Calculated properties

Hf2TeO6 in P21/c, No. 14 by PET-MAD, harmonic, on a structure that the potential relaxed and DFT didn't -> lowest Γ-point optical phonon frequency from a machine-learned potential (negative if imaginary) -54 cm^-1, highest Γ-point phonon frequency without LO-TO splitting (machine-learning potential) 781 cm^-1, lowest phonon frequency at cell-doubling wavevectors from a machine-learning potential (negative if imaginary) -54 cm^-1, wavenumber of the largest imaginary mode from a machine-learned force field (written as negative, 0 if absent) -54 cm^-1, phonon ω_max (MLIP) 783 cm^-1
AuGaHfO3 in P21/c by PET-MAD, harmonic, on a structure that the potential relaxed and DFT didn't -> lowest Γ-point optical phonon frequency from a machine-learned potential (negative if imaginary) 33 cm^-1, highest Γ-point phonon frequency without LO-TO splitting (machine-learning potential) 800 cm^-1, lowest phonon frequency at cell-doubling wavevectors from a machine-learning potential (negative if imaginary) 14 cm^-1, wavenumber of the largest imaginary mode from a machine-learned force field (written as negative, 0 if absent) 0 cm^-1, phonon ω_max (MLIP) 802 cm^-1, mean phonon frequency ⟨ω⟩ (MLIP) 311 cm^-1
LaZr3N5 in Cmcm by PET-MAD, harmonic, on a structure that the potential relaxed and DFT didn't -> lowest Γ-point optical phonon frequency from a machine-learned potential (negative if imaginary) 71 cm^-1, highest Γ-point phonon frequency without LO-TO splitting (machine-learning potential) 712 cm^-1, lowest phonon frequency at cell-doubling wavevectors from a machine-learning potential (negative if imaginary) 44 cm^-1, wavenumber of the largest imaginary mode from a machine-learned force field (written as negative, 0 if absent) 0 cm^-1, phonon ω_max (MLIP) 723 cm^-1, mean phonon frequency ⟨ω⟩ (MLIP) 331 cm^-1
Sc3Se5 in C2/m by PET-MAD, harmonic, on a structure that the potential relaxed and DFT didn't -> lowest Γ-point optical phonon frequency from a machine-learned potential (negative if imaginary) 34 cm^-1, highest Γ-point phonon frequency without LO-TO splitting (machine-learning potential) 285 cm^-1, lowest phonon frequency at cell-doubling wavevectors from a machine-learning potential (negative if imaginary) 18 cm^-1, wavenumber of the largest imaginary mode from a machine-learned force field (written as negative, 0 if absent) 0 cm^-1, phonon ω_max (MLIP) 295 cm^-1, mean phonon frequency ⟨ω⟩ (MLIP) 154 cm^-1
Ca2RhSi in Pmc21 by PET-MAD, harmonic, on a structure that the potential relaxed and DFT didn't -> lowest Γ-point optical phonon frequency from a machine-learned potential (negative if imaginary) 71 cm^-1, highest Γ-point phonon frequency without LO-TO splitting (machine-learning potential) 372 cm^-1, lowest phonon frequency at cell-doubling wavevectors from a machine-learning potential (negative if imaginary) 35 cm^-1, wavenumber of the largest imaginary mode from a machine-learned force field (written as negative, 0 if absent) 0 cm^-1, phonon ω_max (MLIP) 386 cm^-1, mean phonon frequency ⟨ω⟩ (MLIP) 165 cm^-1
SrC3 in C2/m, No. 12 by PET-MAD, harmonic, on a structure that the potential relaxed and DFT didn't -> lowest Γ-point optical phonon frequency from a machine-learned potential (negative if imaginary) 45 cm^-1, highest Γ-point phonon frequency without LO-TO splitting (machine-learning potential) 1882 cm^-1, lowest phonon frequency at cell-doubling wavevectors from a machine-learning potential (negative if imaginary) 23 cm^-1, wavenumber of the largest imaginary mode from a machine-learned force field (written as negative, 0 if absent) 0 cm^-1, phonon ω_max (MLIP) 1889 cm^-1, mean phonon frequency ⟨ω⟩ (MLIP) 497 cm^-1
Ga2WN4 in I-42d, No. 122 by PET-MAD, harmonic, on a structure that the potential relaxed and DFT didn't -> lowest Γ-point optical phonon frequency from a machine-learned potential (negative if imaginary) 118 cm^-1, highest Γ-point phonon frequency without LO-TO splitting (machine-learning potential) 945 cm^-1, lowest phonon frequency at cell-doubling wavevectors from a machine-learning potential (negative if imaginary) 73 cm^-1, wavenumber of the largest imaginary mode from a machine-learned force field (written as negative, 0 if absent) 0 cm^-1, phonon ω_max (MLIP) 945 cm^-1, mean phonon frequency ⟨ω⟩ (MLIP) 425 cm^-1
ScTa3 in P4/nmm by a learned potential, harmonic, on a structure that the potential relaxed and DFT didn't -> lowest Γ-point optical phonon frequency from a machine-learned potential (negative if imaginary) 5 cm^-1, highest Γ-point phonon frequency without LO-TO splitting (machine-learning potential) 218 cm^-1, lowest phonon frequency at cell-doubling wavevectors from a machine-learning potential (negative if imaginary) -39 cm^-1, wavenumber of the largest imaginary mode from a machine-learned force field (written as negative, 0 if absent) -39 cm^-1, phonon ω_max (MLIP) 224 cm^-1